Calculated properties

When NaCl-type BaO (element: O) is calculated with r2SCAN-L, the derivative of the average ¹⁷O chemical shielding with respect to volume strain is 2.65 ppm per % and the maximum span of the ¹⁷O chemical shielding tensor is 0 ppm.